Calculated properties

Co1 Fe1 La2 O6 (C2/m) / LAK (remark: doubtful: it includes the strain energy of another functional's geometry) / ΔE relative to the P-1 configuration 55.99 meV atom⁻¹